r2SCAN gives cubic Ti₄IrPt₃Ge₄ (space group P-43m) a V/N of 17.5 Å³ per atom.

PBEsol predicts that monoclinic Na₂In₃Cl₅ (space group C2/m) has a harmonic mean of the directional hole effective masses of 0.728 m_0, an arithmetic mean of the Voigt and Reuss shear moduli of 6.43 GPa, a VRH-averaged elastic modulus E of 17.21 GPa, a maximum zone-centre vibrational frequency of the computational cell of 192.7 1/cm, a Hill-averaged Poisson ratio of 0.338 and a polycrystalline longitudinal sound velocity of 2.727 km/s.

r2SCAN+D3(BJ) predicts that rhombohedral Sc₂In₂AlN₅ (space group R3m) has a formation energy of -1.12 eV per atom.

r2SCAN+rVV10 predicts that trigonal MoV₂S₄Se₂ (space group P-3m1) (remark: doubtful) has an arithmetic mean of the Voigt and Reuss shear moduli of 27.28 GPa, a VRH-averaged elastic modulus E of 67.46 GPa, an elastic stiffness c11 of 130.7 GPa, an elastic stiffness c12 of 34.58 GPa, an elastic stiffness c13 of 18.72 GPa and an elastic stiffness c33 of 41.80 GPa.

vdW-DF predicts that hexagonal VRuNi (space group P-6m2) has a formation energy of -0.10 eV per atom.

r2SCAN-L predicts that tetragonal ZrTiTa₂Si₂ (space group P4mm) has a V/N of 17.4 Å³ per atom.

r2SCANh predicts that tetragonal KNaZnTe₂ (space group I-4m2) has a calculated band gap of 1.99 eV.

r2SCAN gives chalcopyrite ZnSiP₂ (space group I-42d) ((100)-plane biaxial strain: +2%, cell clamped out of plane) an E_strain of 9.486 meV/atom and a half-trace of the in-plane stress tensor (compression negative) of 4.006 GPa.

HSE06 gives monoclinic Ta₂S₅ (space group C2/c) a calculated minimum direct band gap of 1.128 eV.

r2SCAN+D3(BJ) predicts that Ti3Sn2S5Se5 (space group P3m1) (at 8 GPa) has a calculated band gap of 0.00 eV.

vdW-DF predicts that monoclinic CdSbS₂Br (space group C2/m) has a calculated band gap of 1.54 eV.

PBEsol gives hexagonal IrZnGa (space group P-62m) a softest optical mode frequency at q = 0 (negative if unstable) of 62.79 1/cm, a basal-plane resistivity due to electron-phonon scattering at 300 K of 18.00 uOhm cm, a phonon contribution to the c-axis resistivity at 300 K of 39.10 uOhm cm, an e-ph coupling constant of 0.495 and a conduction-electron mean free path at 300 K of 6.268 nm.